At the DFT-r2SCAN level, the 24 Zn atoms in amorphous InGaZnO4 of low density (5.24 g/cm³) (defect-free, quenched sample 3) (remark: such values missed their lab check; a learned potential made the glass) shows a mean size of the quadrupole coupling C_Q of ⁶⁷Zn (over all) of 29.5 MHz and a mean size of the quadrupole coupling C_Q of ⁶⁷Zn (over the 21 bonded to 4 O) of 27.9 MHz. According to PBEsol on r²SCAN+rVV10 geometries, a short-circuited Ru(0001)/Hf0.5Zr0.5O2(111)/Ru(0001) capacitor with a polar Pca2_1 film (6 cation planes thick, ordered alloy, hcp Ru strained to fit the film, abrupt single-domain model, polarization counted from cubic fluorite, with 1/2 O added and 1/2 H added for each outermost cation at its top interface, polarized toward the top interface) (remark: not checked against measurements; the film became distorted at an interface; includes any change in the interface's reconstruction) has an energy change from the stoichiometric interface (relative to O2 and H2 at 0 K, uncorrected) of -3.28 eV per OH added. According to transition-state theory on rev-vdW-DF2//r²SCAN+rVV10, SiHCl3 adsorbed on Si(110) covered by a monolayer of hydrogen (one atom bound to each uppermost Si) (1.25 nm² cell, gas at 10 Pa) (remark: not checked against measurements) has a log10 of the equilibrium fractional coverage by the intact molecule, ignoring reactions (250 °C) of -9.8. According to DFT (LDA), Ba-doped polar orthorhombic ZrO2 (Pca2₁) with Ba on 6.25% of cation sites and charge-compensating vacancies on 3.12% of O sites ((001) film at +2% biaxial strain, one quasi-random Zr30Ba2O62 cell) (remark: not checked against measurements) has a lattice constant a of 5.359 Å, a lattice constant b of 5.112 Å and a lattice constant c of 5.022 Å. At the r²SCAN with HSE06 band edges + a polaron self-interaction correction level, a substitutional gallium impurity at the zirconium site (Ga_Zr) in zircon-type ZrSiO4 (remark: a charge may not be stable; this method missed its lab check on levels) shows a zero phonon line (electron capture at charge 0) of 5.29 eV, a relaxation energy (electron capture at charge 0) of 1.21 eV, a mean phonon energy (electron capture at charge 0) of 72 meV, a lower bound on the Huang Rhys factor (electron capture at charge 0) of 16.9, a classical barrier to nonradiative capture (electron capture at charge 0) of 3.42 eV and an emission width at 300 K (electron capture at charge 0) of 0.74 eV. According to ωB97M-V//ωB97X-D3(BJ), the gas-phase dissociative electron attachment e⁻ + SnF4(OMe2) → SnF4⁻ + Me2O (remark: not checked against measurements) has a thermochemical threshold energy at 0 K of -1.56 eV. According to B2GP-PLYP-D3(BJ)//ωB97X-D3(BJ), the gas-phase dissociative ionization e⁻ + Ga(C5Me5)Me → Ga(C5Me5)⁺ + CH3 + 2 e⁻ (remark: not checked against measurements; a structure keeps a stray imaginary mode) has a thermochemical threshold energy at 0 K of 7.49 eV. According to DFT-r2SCAN, rhodium at an interstitial site (Rh_i) in α-Al2O3 [R-3c] (net spin 2 μB at charge +1 and 1 μB at charge 0) (remark: from an extrapolated curve; such barriers missed their lab check, and real ones can be far lower) has a classical capture barrier from the configuration-coordinate curves (electron capture at charge +1) of 0.04 eV and a classical capture barrier from the configuration-coordinate curves (hole capture at charge 0) of 1.52 eV. At the rev-vdW-DF2 level, the reaction Ir(CH2CHCH2)3(g) + Al(CH3)3(g) → IrAl(s) + 6 C2H4(g) (remark: this method missed its lab check, putting depositions too far uphill) shows an electronic reaction energy of -0.49 eV, a reaction free energy with each gas at 1 bar (200 °C) of -3.40 eV, a reaction free energy with each gas at 1 bar (300 °C) of -3.97 eV and a reaction free energy with each gas at 1 bar (400 °C) of -4.52 eV. According to RPBE//rev-vdW-DF2, the reaction P2* → 2 P* on Al-terminated RuAl(100) (remark: not checked against measurements) has a reaction energy (each species adsorbed separately) of -1.24 eV. At the HSE06 ΔSCF on r²SCAN geometries level, a Ga atom (neighbours O at 1.95, 1.97, 1.97, 1.98, 2.02 and 2.07 Å; nearest metal Ga at 2.84 Å; 3.64 Å from the defect) at an O vacancy (charge +2; the missing O was bonded to 1 In and 2 Ga; nearest metals In at 2.1 Å, Ga at 2.3 Å, Ga at 2.5 Å, Ga at 2.6 Å and Ga at 3.5 Å) in a-InGaZnO (In:Ga:Zn = 2:3:1) (remark: not checked against measurements; a learned potential made the glass; without the cell's charged background, about 0.2 eV higher per unit of positive charge) shows a core-level Ga 2p binding-energy shift (relative to its element's mean in the defect-free film) of -0.44 eV. According to ωB97M-V//r²SCAN+rVV10, N2 on clean monoclinic ZrO2(-111) (coverage 0.75 per nm², intact) has an adsorption energy (negative if bound) of -0.36 eV. According to scalar-relativistic Hartree-Fock, a two-atom system of uncharged N and Sr in free space (lowest electronic state found, relative to the separate atoms) (remark: not checked against measurements) has an interaction energy (1.6 Å apart) of 4.207 eV, an interaction energy (1.8 Å apart) of 2.025 eV and an interaction energy (2 Å apart) of 0.486 eV. At the HSE06 (partly with r²SCAN force constants) + T-matrix and Boltzmann transport level, a substitutional bromine impurity at the oxygen site (Br_O) in B1 MgO (charge +1, no free-carrier scattering, 1e20 defects/cm³) (remark: the same calculation in r2SCAN missed its lab check on dopants that give free carriers; the defect's scattering is probably a little low) shows a mean phonon-defect scattering rate from the force-constant change alone (2 THz) of 0.17 ns⁻¹, a mean phonon-defect scattering rate from the force-constant change alone (3 THz) of 1.2 ns⁻¹, a mean phonon-defect scattering rate from the force-constant change alone (4 THz) of 5.2 ns⁻¹, a mean phonon-defect scattering rate from the force-constant change alone (6 THz) of 83 ns⁻¹, a mean phonon-defect scattering rate from the force-constant change alone (8 THz) of 220 ns⁻¹ and a mean phonon-defect scattering rate from the force-constant change alone (12 THz) of 240 ns⁻¹. At the transition-state theory on optB88-vdW//r²SCAN+rVV10 level, (cyclopentadienyl)tris(dimethylamido)hafnium adsorbed on a full inhibitor layer of pivalic acid (bound by tBuCOOH → C5H9O2* + ½ H2; 3.8 per nm²) on Ru(0001) (clean surface) (1.57 nm² cell) (remark: not checked against measurements; with estimated vibrations) shows a log10 of the rate constant of molecular desorption in s⁻¹ (150 °C) of 10.6 and a log10 of the rate constant of molecular desorption in s⁻¹ (250 °C) of 12.2. According to scalar-relativistic Hartree-Fock, an isolated pair of neutral Pd and Ir atoms (lowest electronic state found, relative to the separate atoms) (remark: not checked against measurements; lacks spin-orbit coupling, which matters here) has an interaction energy (1.1 Å apart) of 157.7 eV, an interaction energy (1.2 Å apart) of 99.41 eV, an interaction energy (1.3 Å apart) of 63.87 eV, an interaction energy (1.4 Å apart) of 40.90 eV, an interaction energy (1.5 Å apart) of 26.15 eV and an interaction energy (1.6 Å apart) of 16.96 eV.